[DFT-LDA] In2Pb5 (R-3m, #166): mean atomic volume = 28.6 Å³ per atom